DFT results

r2SCAN meta-GGA gives Ti₃NbFe (space group C2/m, monoclinic) a Ti 3d contribution to N(EF) in states per eV per Ti atom of 0.75, a Nb 4d contribution to N(EF) in states per eV per Nb atom of 0.55 and a Fe 3d contribution to N(EF) in states per eV per Fe atom of 0.49.

r2SCAN+U shifted to the HSE06 gap gives In₂UMoO₈ (space group Cmmm, orthorhombic) a theoretical energy difference ΔE (absorption onset minus band gap) of 0.20 eV, an optical absorption edge at 10 μm⁻¹ (direct transitions only) of 3.56 eV, an absorption coefficient at 589 nm from direct transitions of 1.2 per μm and an ideal PCE at 0.5 μm absorber thickness (direct transitions only) of 14.9 %.

r2SCAN+U gives CaMnO₃ (space group Cmcm, orthorhombic) a VBM offset between the two spin channels of 0.28 eV and a fully spin-polarised energy range at the bottom of the conduction band of 0.58 eV.

r2SCAN+rVV10 gives TaNi₂Te₂Se (space group P2₁/m, monoclinic) a volume-normalised absorption cross-section of a small spherical particle in water over 400–700 nm of 12 μm²/μm³ and a volume-normalised absorption cross-section of a small spherical particle in water over 700–1350 nm of 5.3 μm²/μm³.

r2SCAN meta-GGA predicts that CaMg₂Ga₂ (space group C2/m, monoclinic) has a ħω_p of 4.72 eV, a vF,rms of 7.11 ×10⁵ m/s, a figure of merit ρ0λ of 16.3 ×10⁻¹⁶ Ω m², a min. plasma freq. of 4.61 eV, a max. plasma freq. of 4.89 eV and a best-axis ρλ of 14.6 ×10⁻¹⁶ Ω m².

r2SCAN meta-GGA predicts that ScRuGe₂ (space group Pbam, orthorhombic) has a formation energy of -0.69 eV atom⁻¹.

r2SCAN meta-GGA gives MgZrAu₂ (space group P4/mmm, tetragonal) an interband ε2 at 3 eV of 8.3 and an interband ε2 at 5 eV of 7.5.

r2SCAN meta-GGA gives SrZn₂As₂ (space group Pnma, orthorhombic) a theoretical bandgap of 0.86 eV.

r2SCAN+rVV10 predicts that Y₈SbP₃Te₄ (space group R3̄m, rhombohedral) has a ρλ product along the least favorable axis of 49.2 ×10⁻¹⁶ Ω m².

r2SCAN meta-GGA predicts that Rh2PtZn3 (space group P-3m1) has a compression modulus of 199 GPa.

r2SCAN+U+rVV10 predicts that CrF3·2H2O (space group P21/c) has a 2p orbital population per F atom (occupied states) of 5.6 and a centroid of the occupied F 2p PDOS (E_VBM = 0) of -3.54 eV.

r2SCAN meta-GGA predicts that NpMn₂ (space group Fd3̄m, cubic) has an EFG Vzz (Np) of 0.00 ×10²¹ V/m², an EFG Vzz (Mn) of -4.07 ×10²¹ V/m², a manganese electric field gradient (EFG) asymmetry parameter of 0.00, an absolute value of the nuclear quadrupole coupling constant of manganese of 32.5 MHz and a highest Mn NQR frequency of 9.74 MHz.